formula & space group & case & method & result \\
\hline
SnAsTe3 & - & As-site Al (Al_{As}) in a sheet, 1/7 substitution & r2SCAN & substitution energy -1.32 eV \\
Y3LaAs4 & Cmmm, orthorhombic & neutral antisite Y on the La sublattice (Y_{La}), 32 atoms/cell & HSE06 & density of states within about 0.4 eV of the Fermi level 0.061 states/eV per atom \\